free-standing Hf$_{0.5}$Zr$_{0.5}$O$_2$ slab (parent phase: monoclinic P21/c, orientation: (101), cation layers: 8), Hf and Zr in alternate planes, with 3 H2O taken up on each face per 41 Å² cell by r2SCAN+rVV10 (remark: not checked against measurements) -> mean bond length of H2O bound to 1 cation (at the surface) 2.34 Å, mean Bader charge of H2O bound to 1 cation (at the surface) 0.02 e